Simulation summary

According to AM05, TiGeN2O (Cc) (remark: doubtful) has an electron effective mass of 2.21 m_e.
At the r²SCAN+D3(BJ) level, KAu2PSe4 (I222) (at 1.5 GPa) shows a calculated direct gap E_g,dir of 1.082 eV.
At the HSE06 level, Ge2Si (P3m1) shows a calculated direct gap E_g,dir of 1.515 eV.
At the PET-OMAD-S+D3(BJ) (machine-learned potential) level, ordered InP0.8Sb0.2 (Cm) (ε_[100] = +3%, uniaxial) (remark: without LO-TO splitting) shows a top zone-centre optical mode of 328 cm-1.
According to HSE06, AlHBr (C2/m) (constrained to the InHBr lattice) has a calculated direct gap E_g,dir of 2.325 eV.
At the PBEsol level, InHgBr (F-43m) shows a frequency of the lowest Γ-point optical mode (negative values denote imaginary frequencies) of 53.04 cm-1, an average high-frequency dielectric constant of 8.851, a polarization-averaged long-wavelength refractive index of 2.975 and a Δn (n_e − n_o) of 0.000.
At the PBEsol level, Al3GaIn2N6 (P31m) shows an electron effective mass of 0.18 m_e.
At the r²SCAN+D3(BJ)-ATM level, BiSnIn5Sb2Te (P1) shows a formation energy from the elements of -0.18 eV/atom.